Simulation summary

a-GeSe₂, reaction Ge-Se + H2S → Ge-SH + H-Se of one molecule with one Ge-Se bond, attack at the Ge of one GeSe4 unit, 2.39 Å bond taken as typical, leaving Se shared by 2 Ge with a bridging angle of 80° / r2SCAN+rVV10 (remark: not checked against measurements; a learned potential made the glass) / energy of the molecule beside the bond before it reacts (relative to the free gas and the empty glass) 0.39 eV
hydrogenated amorphous silicon carbonitride (a-SiCN:H, 21 at.% H, Si₄₆N₃₂C₂₆H₂₈ cell), reaction Si-C + HCl → Si-Cl + H-C of one molecule with one Si-C bond, at one 1.96 Å bond picked for a low transition state and as typical, with the attacked Si bonded to 2 N and 2 C, and the leaving C to 1 H and 3 Si at angles of 106°, 114° and 120° to the bond / r2SCAN on r2SCAN+rVV10 geometries (remark: not checked against measurements; the glass is a bond-switching model; this glass's gap and easiest reactions may be those of defects) / energy of the molecule beside the bond before it reacts (relative to the free gas and the empty glass) -0.27 eV
a-ZrSiO₄, reaction Si-O + H2 → Si-H + H-O of one molecule with one Si-O bond, breaking one 1.67 Å bond picked to give a low-energy product, where the target Si has 4 bonds to O and the outgoing O has 1 to Si and 2 to Zr, the breaking one meeting the others at 98° and 105° / r2SCAN on r2SCAN+rVV10 geometries (remark: not checked against measurements; a learned potential made the glass; the search is unsure in glasses with a metal) / energy of the molecule beside the bond before it reacts (relative to the free gas and the empty glass) 0.03 eV
a-GeO₂, reaction Ge-O + CH3OH → Ge-OCH3 + H-O of one molecule with one Ge-O bond, attack on the Ge of an GeO4 unit at one 1.77 Å bond chosen for a low saddle point, leaving O shared by 2 Ge with a bridging angle of 124° / r2SCAN on r2SCAN+rVV10 geometries (remark: not checked against measurements; a learned potential made the glass; other bonds change too) / energy of the molecule beside the bond before it reacts (relative to the free gas and the empty glass) -0.71 eV
a-TeO₂, reaction Te-O + H2O → Te-OH + H-O of one molecule with one Te-O bond, attack at the Te of one TeO4 unit, 1.86 Å bond taken as typical, leaving O shared by 2 Te with a bridging angle of 156° / r2SCAN on r2SCAN+rVV10 geometries (remark: not checked against measurements; a learned potential made the glass) / energy of the molecule beside the bond before it reacts (relative to the free gas and the empty glass) -0.19 eV
amorphous GeS2, reaction Ge-S + HCl → Ge-Cl + H-S of one molecule with one Ge-S bond, at one 2.22 Å bond picked as typical, with the attacked Ge bonded to 4 S, and the leaving S to 2 Ge at an angle of 106° to the bond / PBE0-D3(BJ) on r2SCAN+rVV10 geometries (remark: not checked against measurements; a learned potential made the glass) / energy of the molecule beside the bond before it reacts (relative to the free gas and the empty glass) -0.39 eV
a-TiO₂, reaction Ti-O + H2S → Ti-SH + H-O of one molecule with one Ti-O bond, bond selected as typical, Ti–O distance 2.17 Å, first shell of 6 O for the attacked Ti and 3 Ti for the leaving O, Ti–O–Ti angles involving the bond 102°, 112° / r2SCAN+rVV10 (remark: not checked against measurements; a learned potential made the glass; other bonds change too; the search is unsure in glasses with a metal; includes a lasting rearrangement of the glass) / energy of the molecule beside the bond before it reacts (relative to the free gas and the empty glass) 3.59 eV
amorphous Al3O3N, reaction Al-O + NH3 → Al-NH2 + H-O of one molecule with one Al-O bond, at one 1.78 Å bond picked for a low transition state and for a low product, with the attacked Al bonded to 4 O and 1 N, and the leaving O to 3 Al at angles of 131° and 134° to the bond / r2SCAN+rVV10 (remark: not checked against measurements; a learned potential made the glass; other bonds change too; the search is unsure in glasses with a metal) / energy of the molecule beside the bond before it reacts (relative to the free gas and the empty glass) 0.40 eV
p-OSG (SiCOH) with 2 CH3 per 3 Si (cell composition Si₂₇C₁₈O₄₅H₅₄), reaction Si-O + CH3OH → Si-OCH3 + H-O of one molecule with one Si-O bond, for one reaction site picked to give a low-energy product, where O joining 2 Si at 138° is displaced from Si bonded to 3 O and 1 C, breaking a 1.63 Å bond / r2SCAN on r2SCAN+rVV10 geometries (remark: not checked against measurements; the glass is a bond-switching model) / energy of the molecule beside the bond before it reacts (relative to the free gas and the empty glass) -0.23 eV
amorphous Si:H at 10 at.% H concentration (cell composition H₁₂Si₁₀₈), reaction Si-Si + CH3OH → Si-OCH3 + H-Si of one molecule with one Si-Si bond, at one 2.43 Å bond picked for a low product, with the attacked Si bonded to 4 Si, and the leaving Si to 4 Si at angles of 62°, 91° and 119° to the bond / r2SCAN+rVV10 (remark: not checked against measurements; a learned potential made the glass; some cells of the glass have a lower form) / energy of the molecule beside the bond before it reacts (relative to the free gas and the empty glass) 1.51 eV
reduced-density amorphous SiO₂, reaction Si-O + H2 → Si-H + H-O of one molecule with one Si-O bond, attack on the Si of an SiO4 unit at one 1.62 Å bond chosen for a low saddle point, leaving O shared by 2 Si with a bridging angle of 129° / rev-vdW-DF2 on r2SCAN+rVV10 geometries (remark: not checked against measurements; the glass is a bond-switching model) / energy of the molecule beside the bond before it reacts (relative to the free gas and the empty glass) -0.11 eV
a-Si₄O₅N₂, reaction Si-N + H2 → Si-H + H-N of one molecule with one Si-N bond, a single 1.73 Å bond taken as typical, Si under attack has 2 Si–O and 2 Si–N bonds, leaving N bridges 3 Si with angles of 131° and 131° to the attacked bond / rev-vdW-DF2 on r2SCAN+rVV10 geometries (remark: not checked against measurements; a learned potential made the glass) / energy of the molecule beside the bond before it reacts (relative to the free gas and the empty glass) -0.10 eV
BPSG with an atomic ratio B:P:Si = 3:2:14 (modeled as Si₂₈B₆P₄O₇₅), reaction Si-O + CH3OH → Si-OCH3 + H-O of one molecule with one Si-O bond, at one 1.66 Å bond selected for a low transition-state energy, attacked Si coordinated by 4 O, leaving O by 1 P and 1 Si, Si–O–P angle 123° / r2SCAN+rVV10 (remark: not checked against measurements; the glass is a bond-switching model; other bonds change too; includes a lasting rearrangement of the glass) / energy of the molecule beside the bond before it reacts (relative to the free gas and the empty glass) -0.63 eV
a-SnO₂, reaction Sn-O + NH3 → Sn-NH2 + H-O of one molecule with one Sn-O bond, bond selected as typical, Sn–O distance 2.06 Å, first shell of 5 O for the attacked Sn and 3 Sn for the leaving O, Sn–O–Sn angles involving the bond 119°, 131° / rev-vdW-DF2 on r2SCAN+rVV10 geometries (remark: not checked against measurements; a learned potential made the glass; other bonds change too; the search is unsure in glasses with a metal) / energy of the molecule beside the bond before it reacts (relative to the free gas and the empty glass) 2.14 eV
a-Nb₂O₅, reaction Nb-O + H2 → Nb-H + H-O of one molecule with one Nb-O bond, attack at the Nb of one NbO7 unit, 1.89 Å bond taken as typical, leaving O shared by 2 Nb with a bridging angle of 139° / PBE0-D3(BJ) on r2SCAN+rVV10 geometries (remark: not checked against measurements; a learned potential made the glass; the search is unsure in glasses with a metal) / energy of the molecule beside the bond before it reacts (relative to the free gas and the empty glass) 0.00 eV
organosilicate glass (SiCOH) with one methyl group to each Si (modelled as Si22C22O33H66), reaction Si-O + CH3OH → Si-OCH3 + H-O of one molecule with one Si-O bond, at one 1.62 Å bond picked as typical, with the attacked Si bonded to 3 O and 1 C, and the leaving O to 2 Si at an angle of 132° to the bond / r2SCAN on r2SCAN+rVV10 geometries (remark: not checked against measurements; the glass is a bond-switching model) / energy of the molecule beside the bond before it reacts (relative to the free gas and the empty glass) -0.24 eV
a-GeSe, reaction Ge-Ge + NH3 → Ge-NH2 + H-Ge of one molecule with one Ge-Ge bond, at one 2.5 Å bond picked for a low transition state and for a low product, with the attacked Ge bonded to 3 Se and 1 Ge, and the leaving Ge to 4 Ge at angles of 82°, 107° and 112° to the bond / PBE0-D3(BJ) on r2SCAN+rVV10 geometries (remark: not checked against measurements; a learned potential made the glass) / energy of the molecule beside the bond before it reacts (relative to the free gas and the empty glass) -0.08 eV
amorphous Ta2O5, reaction Ta-O + HCl → Ta-Cl + H-O of one molecule with one Ta-O bond, at one 1.89 Å bond picked for a low transition state, with the attacked Ta bonded to 5 O, and the leaving O to 2 Ta at an angle of 160° to the bond / r2SCAN+rVV10 (remark: not checked against measurements; a learned potential made the glass; the search is unsure in glasses with a metal) / energy of the molecule beside the bond before it reacts (relative to the free gas and the empty glass) 0.04 eV
a-La₂Hf₂O₇, reaction La-O + H2O → La-OH + H-O of one molecule with one La-O bond, 2.5 Å bond (low-product choice), La attacked with 7 O neighbours, leaving O with 2 Hf and 1 La neighbours at 105° and 108° to the bond / r2SCAN+rVV10 (remark: not checked against measurements; a learned potential made the glass; other bonds change too; the search is unsure in glasses with a metal; the energy may include a settling of the glass) / energy of the molecule beside the bond before it reacts (relative to the free gas and the empty glass) -0.32 eV
a-ZnSnO₃, reaction Sn-O + H2 → Sn-H + H-O of one molecule with one Sn-O bond, scission of one typical 2 Å bond, first shell of attacked Sn: 5 O, of departing O: 2 Sn + 1 Zn, O-centered angles involving this bond 126° and 132° / rev-vdW-DF2 on r2SCAN+rVV10 geometries (remark: not checked against measurements; a learned potential made the glass; the search is unsure in glasses with a metal) / energy of the molecule beside the bond before it reacts (relative to the free gas and the empty glass) 0.51 eV
a-SiOCN (11 at.% H, Si₄₀O₄₀N₁₈C₁₀H₁₄ supercell), reaction Si-O + HCl → Si-Cl + H-O of one molecule with one Si-O bond, attack at the Si of one SiO4 unit, 1.6 Å bond taken as typical, leaving O shared by 2 Si with a bridging angle of 142° / rev-vdW-DF2 on r2SCAN+rVV10 geometries (remark: not checked against measurements; the glass is a bond-switching model) / energy of the molecule beside the bond before it reacts (relative to the free gas and the empty glass) -0.14 eV
a-Si₂N₂O, reaction Si-N + H2S → Si-SH + H-N of one molecule with one Si-N bond, one bond picked for low TS energy, r = 1.72 Å, attacked Si coordination: 1 O + 3 N, leaving N coordination: 3 Si (87°, 122° to the bond) / PBE0-D3(BJ) on r2SCAN+rVV10 geometries (remark: not checked against measurements; a learned potential made the glass) / energy of the molecule beside the bond before it reacts (relative to the free gas and the empty glass) 0.11 eV
amorphous As2Se3, reaction As-Se + H2 → As-H + H-Se of one molecule with one As-Se bond, at one 2.52 Å bond picked for a low product, with the attacked As bonded to 3 Se, and the leaving Se to 2 As at an angle of 87° to the bond / r2SCAN+rVV10 (remark: not checked against measurements; a learned potential made the glass) / energy of the molecule beside the bond before it reacts (relative to the free gas and the empty glass) 0.03 eV
a-InGaZnO₄, reaction In-O + NH3 → In-NH2 + H-O of one molecule with one In-O bond, at one representative 2.14 Å In–O bond, attacked In coordinated by 6 O, leaving O by 1 Ga and 2 In at 120° and 131° to that bond / rev-vdW-DF2 on r2SCAN+rVV10 geometries (remark: not checked against measurements; a learned potential made the glass; other bonds change too; the search is unsure in glasses with a metal) / energy of the molecule beside the bond before it reacts (relative to the free gas and the empty glass) 1.91 eV